Task: estimate the rev-vdW-DF2//r2SCAN+rVV10 result for the reaction [C6H5N]H* + Mo(NMe2)4 → [C6H5N]Mo(NMe2)3* + HNMe2 (Mo(NMe2)4 = tetrakis(dimethylamido)molybdenum) at a full inhibitor layer of aniline (bound by aniline → C6H6N* + ½ H2; 2.7 per nm²) on clean W(110) (1.48 nm² supercell) (remark: not checked against measurements).
Answer: E$_{TS}$ relative to the separated reactants 0.75 eV, barrier height measured from the adsorbed state 1.46 eV, final-state energy with products adsorbed, relative to reactants at infinite separation -0.75 eV and E(separated products) − E(separated reactants) -0.38 eV

Task: estimate the rev-vdW-DF2//r2SCAN+rVV10 result for the reaction Ru(EtCp)2 → C14H17Ru* + H* (by C-H scission; Ru(EtCp)2 = bis(ethylcyclopentadienyl)ruthenium) at a full inhibitor layer of benzenethiol (bound by PhSH → C6H5S* + ½ H2; 1.9 per nm²), less one molecule per cell, on clean Ru(0001) (1.57 nm² supercell) (remark: not checked against measurements; an unconfirmed saddle; the inhibitors move aside, over an unknown barrier).
Answer: E$_{TS}$ relative to the separated reactants -1.17 eV, barrier height measured from the adsorbed state 0.65 eV and ΔE‡ shift of the TS level by the inhibitor (inhibited − uninhibited, best site on each) 0.67 eV

Q: What does rev-vdW-DF2//r2SCAN+rVV10 give for the reaction [C7H17NO2Si]H* + Hf(NMe2)4 → [C7H17NO2Si]Hf(NMe2)3* + HNMe2 (Hf(NMe2)4 = tetrakis(dimethylamido)hafnium) at a full inhibitor layer of (3-aminopropyl)triethoxysilane (bound by APTES + H* → SiC7H18NO2* + C2H6O; 1.7 per nm²) on amorphous HfO$_2$ film surface with an areal OH density of 6.7/nm² (1.19 nm² supercell) (remark: not checked against measurements; one patch of a glass that a learned potential made)?
A: The E$_{TS}$ relative to the separated reactants is -0.06 eV, the barrier height measured from the adsorbed state is 0.73 eV, the final-state energy with products adsorbed, relative to reactants at infinite separation is -0.63 eV and the E(separated products) − E(separated reactants) is -0.19 eV.

Task: estimate the optB88-vdW//r2SCAN+rVV10 result for the reaction [C2H3O2]* + Ru(EtCp)(dmpd) → dmpd* + [C2H3O2]Ru(EtCp)* (Ru(EtCp)(dmpd) = (2,4-dimethylpentadienyl)(ethylcyclopentadienyl)ruthenium) at a full inhibitor layer of acetic acid (bound by AcOH → C2H3O2* + ½ H2; 6.7 per nm²) on clean Cu(111) (1.48 nm² supercell) (remark: not checked against measurements; a surface atom is drawn up, over an unknown barrier; from a constrained structure, not a true saddle).
Answer: E$_{TS}$ relative to the separated reactants 3.50 eV and barrier height measured from the adsorbed state 4.08 eV

Q: What does r2SCAN+rVV10 give for the reaction Ru(cymene)(chd) → Ru(chd)* + cymene* (Ru(cymene)(chd) = (1,3-cyclohexadiene)(p-cymene)ruthenium) at a full inhibitor layer of acetic acid (bound by AcOH → C2H3O2* + ½ H2; 5.6 per nm²), less one molecule per cell, on TiN(100) (clean surface) (1.78 nm² supercell) (remark: not checked against measurements; from a constrained structure, not a true saddle)?
A: The E$_{TS}$ relative to the separated reactants is 3.98 eV, the barrier height measured from the adsorbed state is 5.08 eV and the ΔE‡ shift of the TS level by the inhibitor (inhibited − uninhibited, best site on each) is 4.16 eV.